Simulation summary

formula & space group & theory & result \\
\hline
InAlO3 & R32 & PBE & volumetric mass density 5.777 g/cm^3; mean nearest-neighbor separation 1.991 Å; cell parameter a 5.240 Å; c lattice constant 13.76 Å; average distance from the Al site to its 6 nearest neighbors 1.972 Å \\
TaW$_3$C$_2$ & P6$_3$/mmc & PBEsol & volumetric mass density 16.41 g/cm^3; mean nearest-neighbor separation 2.255 Å; cell parameter a 3.005 Å; c lattice constant 19.58 Å; average distance from the Ta site to its 12 nearest neighbors 2.985 Å \\